Computed values

According to r²SCAN, CrRh (Amm2) has an average volume per atom of 12.7 Å^3/atom.

According to GW (G0W0 from r²SCAN), sulphur (No. 14) has a computed Eg^dir of 4.199 eV.